Compound	Case	Method	Shortest Se–O bond length, q = +6 [Å]	off-center displacement of Se (charge state +6) [Å]	Shortest Se–O bond length, q = +4 [Å]	off-center displacement of Se (charge state +4) [Å]	Shortest Se–Nb bond length, q = 0 [Å]	off-center displacement of Se (charge state 0) [Å]
B-diniobium pentoxide	Se-on-O substitution, 8f Wyckoff site, 2 Nb neighbours, mean distance 1.94 Å	DD-RSH-CAM	1.63	1.47	1.71	1.36	2.30	0.61